Simulation summary

1. tetragonal MgP$_{2}$Pb in No. 122: r²SCAN harmonic mean of the directional hole effective masses 0.214 m0, modulus of rigidity (Hill average) 25.27 GPa, isotropic Young's modulus in the Voigt–Reuss–Hill (VRH) scheme 65.71 GPa, elastic stiffness constant C$_{11}$ 74.82 GPa, elastic stiffness constant C$_{12}$ 44.39 GPa
2. Tl2AgRhH6 in P-3m1: LAK harmonic mean of the directional hole effective masses 1.266 m0
3. hexagonal KLaPo$_{2}$ in No. 194: LDA+U harmonic mean of the directional hole effective masses 0.460 m0
4. tetragonal Cs$_{2}$MgPbS$_{4}$ in No. 121: MS-B86bl harmonic mean of the directional hole effective masses 1.066 m0
5. monoclinic S$_{4}$Sc$_{2}$Sn in No. 12: HISS harmonic mean of the directional hole effective masses 0.404 m0
6. SrGeS2 in R-3m: PBEsol (remark: doubtful) harmonic mean of the directional hole effective masses 0.491 m0
7. rhombohedral Al$_{2}$As$_{4}$In$_{3}$P in No. 160: PBEsol harmonic mean of the directional hole effective masses 0.100 m0, modulus of rigidity (Hill average) 32.07 GPa, isotropic Young's modulus in the Voigt–Reuss–Hill (VRH) scheme 82.39 GPa, elastic stiffness constant C$_{11}$ 112.5 GPa, elastic stiffness constant C$_{12}$ 42.08 GPa
8. trigonal Cd$_{2}$HgTe$_{4}$Zn in No. 156: r2SCAN+D3(BJ) harmonic mean of the directional hole effective masses 0.154 m0
9. PbGeSeTe in R3m: r²SCAN harmonic mean of the directional hole effective masses 0.267 m0
10. hexagonal CdKP in No. 194: GAM harmonic mean of the directional hole effective masses 0.121 m0, modulus of rigidity (Hill average) 18.38 GPa, isotropic Young's modulus in the Voigt–Reuss–Hill (VRH) scheme 45.02 GPa, elastic stiffness constant C$_{11}$ 82.12 GPa, elastic stiffness constant C$_{12}$ 28.41 GPa
11. rhombohedral AgRhS$_{2}$ in No. 166: WC harmonic mean of the directional hole effective masses 0.902 m0
12. orthorhombic cobalt phosphosulfide (CoPS) in No. 31: MS2 harmonic mean of the directional hole effective masses 0.391 m0